First-principles data

Within r²SCAN+rVV10, BaSrBi$_6$ in Fm$\bar{3}$m is found to have a crystallographic density D$_x$ of 9.46 g/cm3, a decomposition energy ΔE$_d$ (compound minus competing phases) of 47 meV atom⁻¹, a cohesion energy of 2.96 eV atom⁻¹ and a D(E$_F$) of 0.50 per eV per atom.

Within r²SCAN+rVV10, LiCu$_5$Be(BF$_4$)F$_{12}$ in P$\bar{1}$ is found to have a crystallographic density D$_x$ of 4.17 g/cm3, a decomposition energy ΔE$_d$ (compound minus competing phases) of 27 meV atom⁻¹ and a cohesion energy of 4.32 eV atom⁻¹.

RbB$_3$O$_5$ (rubidium triborate) in I$\bar{4}$ was studied in r2SCAN meta-GGA, where its crystallographic density D$_x$ equals 2.95 g/cm3, its decomposition energy ΔE$_d$ (compound minus competing phases) equals 114 meV atom⁻¹ and its cohesion energy equals 6.19 eV atom⁻¹.

SO3 in P21/c was studied in r²SCAN+rVV10, where its crystallographic density D$_x$ equals 2.62 g/cm3, its decomposition energy ΔE$_d$ (compound minus competing phases) equals -205 meV atom⁻¹ and its cohesion energy equals 4.07 eV atom⁻¹. In the lab, it shows a density of 2.42 g/cm³ (asbestos-like form). In the lab, SO3 (phase not stated) shows a cohesive energy of 1480.8 kJ/mol (enthalpy of atomisation at 298.15 K).

L12 Pt$_3$Ge in Pm$\bar{3}$m was studied in DFT (PBEsol), where its crystallographic density D$_x$ equals 18.21 g/cm3 and its D(E$_F$) equals 0.37 per eV per atom.

BaPb$_2$P$_2$ in R$\bar{3}$m was studied in r2SCAN meta-GGA, where its crystallographic density D$_x$ equals 6.50 g/cm3, its decomposition energy ΔE$_d$ (compound minus competing phases) equals 105 meV atom⁻¹, its cohesion energy equals 3.43 eV atom⁻¹ and its D(E$_F$) equals 0.02 per eV per atom.

K4Li5Au in I4/mmm (no spin) was studied in r2SCAN meta-GGA, where its crystallographic density D$_x$ equals 1.64 g/cm3, its cohesion energy equals 1.58 eV atom⁻¹ and its D(E$_F$) equals 0.556 per eV per atom.

Li2PbO3 in C2/m was studied in r2SCAN meta-GGA, where its crystallographic density D$_x$ equals 6.86 g/cm3, its decomposition energy ΔE$_d$ (compound minus competing phases) equals 8 meV atom⁻¹ and its cohesion energy equals 3.97 eV atom⁻¹.

Within r2SCAN meta-GGA, Be$_2$Ga$_2$O$_5$ in P2$_1$ is found to have a crystallographic density D$_x$ of 4.39 g/cm3 and a cohesion energy of 5.47 eV atom⁻¹.

Within r2SCAN meta-GGA, Tl$_3$IF$_2$ in P$\bar{3}$m1 is found to have a crystallographic density D$_x$ of 7.94 g/cm3, a decomposition energy ΔE$_d$ (compound minus competing phases) of 79 meV atom⁻¹ and a cohesion energy of 2.97 eV atom⁻¹.

Within r²SCAN+rVV10, RbB$_2$F$_7$ in P2/c is found to have a crystallographic density D$_x$ of 2.63 g/cm3, a decomposition energy ΔE$_d$ (compound minus competing phases) of 16 meV atom⁻¹ and a cohesion energy of 5.13 eV atom⁻¹.

Within r²SCAN+rVV10, elpasolite Rb$_2$KGaF$_6$ is found to have a crystallographic density D$_x$ of 3.93 g/cm3, a decomposition energy ΔE$_d$ (compound minus competing phases) of 5 meV atom⁻¹ and a cohesion energy of 4.21 eV atom⁻¹.